DFT results

| crystal | case | functional | remark | stable charge with the Fermi level at the VBM of 4H-SiC [e] | stable charge with the Fermi level at the CBM of 4H-SiC [e] |
|---|---|---|---|---|---|
| a C vacancy near the interface of SiO2 on the polar faces of 4H-SiC | 3.1 Å into the 4H-SiC from interface 2, the C face, (000-1), of 4H-SiC against SiO2, at a site bonded to 4 Si | HISS | one site in one model; shallow levels aren't counted; the carrier is trapped on other atoms nearby | 2 | -2 |